formula  symmetry  case  method  result
monoclinic Ca-Au compound CaAu  P2₁/m, monoclinic  (001) facet  PBE  work function 2.8 eV
monoclinic Tl₂CuAlS₃ (thallium copper aluminum sulfide)  Cm, monoclinic  (203̄) facet  HSE06, with the vacuum from r2SCAN+rVV10  E_vac − E_VBM (HSE06) 4.89 eV; E_vac − E_CBM (HSE06, most stable face) 3.63 eV